Q: What does WC give for Na2LaInSe4 in #10 (remark: doubtful: it includes the strain energy of another functional's geometry)?
A: The enthalpy of formation is -1.28 eV atom⁻¹.

Task: estimate the GGA-PBEsol result for Sc2Y2GaN5 in #166.
Answer: enthalpy of formation -1.51 eV atom⁻¹

Task: estimate the r²SCAN result for Pd3Te8 in #148.
Answer: enthalpy of formation -0.24 eV atom⁻¹

Q: What does optB86b-vdW give for Hg2TlAlCl4 in #8 (remark: doubtful: it includes the strain energy of another functional's geometry)?
A: The enthalpy of formation is -1.14 eV atom⁻¹.

Task: estimate the rev-vdW-DF2 result for Sc4PdAg3 in P4/mmm (remark: doubtful: it includes the strain energy of another functional's geometry).
Answer: enthalpy of formation -0.45 eV atom⁻¹

Task: estimate the BEEF-vdW result for Fe2S3N in #12 (C2/m chemical order, 0% hetero-pairs) (remark: doubtful: it includes the strain energy of another functional's geometry).
Answer: enthalpy of formation -0.11 eV atom⁻¹

Task: estimate the RPA@r²SCAN result for silver bismuth diselenide in #160 (remark: doubtful: it includes the strain energy of another functional's geometry).
Answer: enthalpy of formation -0.14 eV atom⁻¹
When AgBiSe2 (P-3m1) is measured, the formation enthalpy is -94.1 kJ/mol (298 K, EMF).

Q: What does HSE06+D3(BJ) give for SrBi2S4 in R3m (R3m order with 10% unlike pairs) (remark: doubtful: it includes the strain energy of another functional's geometry)?
A: The enthalpy of formation is -0.89 eV atom⁻¹.

Task: estimate the r²SCAN result for Hg4MnSe4Te in #82.
Answer: enthalpy of formation -0.37 eV atom⁻¹

Task: estimate the BEEF-vdW result for Ba2MnN3 in #2 (remark: doubtful: it includes the strain energy of another functional's geometry).
Answer: enthalpy of formation -0.73 eV atom⁻¹

Q: What does RPA@r²SCAN give for TaAl2 in #181?
A: The enthalpy of formation is -0.08 eV atom⁻¹.

Q: What does r²SCAN give for Cu2CdGeTe4 in #1?
A: The enthalpy of formation is -0.17 eV atom⁻¹.

Task: estimate the LDA result for Ga3Al5PAs7 in #6 (remark: doubtful: it includes the strain energy of another functional's geometry).
Answer: enthalpy of formation -0.42 eV atom⁻¹

Task: estimate the LDA result for CaLaAg2Pb2 in #164.
Answer: enthalpy of formation -0.52 eV atom⁻¹

Q: What does LAK give for PbNiC2O6 in #166 (remark: doubtful: it includes the strain energy of another functional's geometry)?
A: The enthalpy of formation is -1.56 eV atom⁻¹.

Task: estimate the HSE06+D3(BJ) result for C13H6Se12 in #2 (remark: doubtful: it includes the strain energy of another functional's geometry).
Answer: enthalpy of formation 0.41 eV atom⁻¹